First-principles data

When the TS for gas-phase protolytic ligand exchange between HfCl4 and (CH3)3CNH2 forming Hf((CH3)3CNH)Cl3 with release of HCl (singlet pathway) is calculated with ωB97X-D3(BJ), the bond-breaking Hf···Cl distance is 3.42 Å, the Hf-Cl Mayer bond order (breaking bond) is 0.16, the bond-breaking H···N distance is 1.94 Å, the H-N Mayer bond order (breaking bond) is 0.06, the interatomic distance R(Hf-N) of the incipient bond is 2.03 Å and the Mayer bond order (MBO) of the Hf–N bond being formed is 1.05.